First-principles data

DFT (r2SCAN) run on tetragonal Sc₃VRu₄ (P4/mmm) finished: near-Fermi-level density of states (DOS, window half-width ≈ 0.4 eV) = 0.539 states/eV per atom
hybrid DFT (HSE06) run on Zr2O (P-3m1), C substituting for O, 1 in 9 finished: near-Fermi-level density of states (DOS, window half-width ≈ 0.4 eV) = 0.279 states/eV per atom
r2SCAN+SOC run on cubic VRh₃ (Pm3̄m), W atom occupying a vanadium lattice site, 1 out of 8 finished: near-Fermi-level density of states (DOS, window half-width ≈ 0.4 eV) = 0.670 states/eV per atom
BEEF-vdW run on orthorhombic MgScTiS₄ (Imma), neutral Sc-on-Mg antisite, 28-atom supercell finished: near-Fermi-level density of states (DOS, window half-width ≈ 0.4 eV) = 0.418 states/eV per atom, spin polarization near the Fermi level = 79.46 %, total magnetization of the cell = 4.966 μB, highest spin magnetic moment among all atomic sites = 0.955 μB
DFT-PBEsol run on omega-Ti, substitutional La dopant (14-fold site), 2.78% La substitution finished: near-Fermi-level density of states (DOS, window half-width ≈ 0.4 eV) = 1.228 states/eV per atom
rev-vdW-DF2 run on RhPt3 (P4/mmm), under +2.4% of biaxial strain in the (001) plane finished: near-Fermi-level density of states (DOS, window half-width ≈ 0.4 eV) = 1.581 states/eV per atom
DFT-PBEsol run on LaCo4B (P6/mmm), Ni substituting for Co (6-fold site), 12.5% Ni finished: near-Fermi-level density of states (DOS, window half-width ≈ 0.4 eV) = 1.185 states/eV per atom, spin polarization near the Fermi level = -47.83 %, total magnetization of the cell = 5.295 μB, highest spin magnetic moment among all atomic sites = 1.613 μB
r2SCAN+SOC run on Mg5ZnIn2 (C2/m), neutral In vacancy, 32-atom cell finished: near-Fermi-level density of states (DOS, window half-width ≈ 0.4 eV) = 0.380 states/eV per atom